When an O atom (bonded to 2 In and 1 Ga; 2.71 Å from the defect) at an O vacancy holding one H (charge +1; as H on metal; the missing O was bonded to 3 In and 1 Zn; nearest metals In at 2.1 Å, In at 2.3 Å, In at 2.4 Å, Zn at 2.4 Å and Zn at 3.0 Å) in amorphous InGaZnO4 is calculated with HSE06 on r2SCAN geometries (remark: such values missed their lab check; a learned potential made the glass), the quadrupole coupling C_Q of ¹⁷O is 3.15 MHz.